Simulation summary

The (40-1) surface of Cu5Au7 in C2/m was studied in DFT-r2SCAN, where its WF equals 4.85 eV.